HSE06 run on Cs4AgAu3 (space group Pmm2) finished: theoretical band gap = 0.00 eV